(11-20) Ga2Al2BAs5 surface in #160, 7.8-Å-thick slab; r2SCAN+rVV10; E_surf 0.78 J m-2
ZrGe2Si3N8 in #9, neutral native germanium interstitial, 28-atom host supercell; hybrid DFT (HSE06); theoretical widest band gap in the vicinity of the Fermi level 2.295 eV; theoretical energy separation between the highest filled and lowest empty states 1.281 eV